We ran DFT (PBEsol) on Sn substituting for P (site 2 of 5) in Ga5AlP5Sb (Pmm2) (1 in 20) and found that its computed widest gap near the Fermi level is 0.576 eV and its computed gap between filled and empty levels is 0.000 eV. We ran HISS on tetragonal Co₃Ag₂Cu₂ (I4mm) and found that its computed band gap is 0.00 eV. When tetragonal La₂SbTe₃ (P4/nmm) is calculated with sX-LDA, the density of states within about 0.4 eV of the Fermi level is 0.166 states/eV per atom. When orthorhombic ordered RbMg₀.₅Zn₀.₅AuTe₂ (C222) is calculated with BLYP+D3(BJ), the hole mass (harmonic mean over directions) is 0.649 m_e. We ran DFT (PBEsol) on a neutral Sb vacancy (site 1 of 3) in Ga8AsSb7 (P2) (32-atom cell, from the pure elements) (remark: doubtful) and found that its formation energy is 2.51 eV. When an atomically thin sheet of monoclinic SnGeS₃ (P2₁/c) (2 layers thick) is calculated with r2SCAN+rVV10, the mean electron effective mass is 0.68 electron masses. When the (110) cubic VTc surface (Pm3̄m) (d_slab = 10.6 Å) is calculated with r2SCAN meta-GGA, the surface energy is 3.21 J/m². We ran HSE06 hybrid DFT on monoclinic TlZnCl₃ (C2/m) and found that its computed band gap is 5.14 eV. When cubic TiFeIrIn (F4̄3m) is calculated with DFT (PBEsol), the volume is 14.5 Å³ per atom. We ran DFT (PBEsol) on Ta substituting for Np in NpSi3 (P4/mmm) (1 in 8) and found that its density of states within about 0.4 eV of the Fermi level is 1.076 states/eV per atom, its spin polarisation near the Fermi level is 9.15 %, its net spin moment of the cell is 2.765 μB and its largest spin moment on one atom is 2.378 μB. We ran HSE03 on Nb7Au (P4/mmm) and found that its density of states within about 0.4 eV of the Fermi level is 0.751 states/eV per atom. We ran r2SCAN meta-GGA on neutral Au_Co in cubic ScCo₄Au (F4̄3m) (periodic cell with 24 atoms) and found that its mean outward shift of the defect site's first shell of neighbours is 0.111 Å and its largest shift of a host atom is 0.127 Å.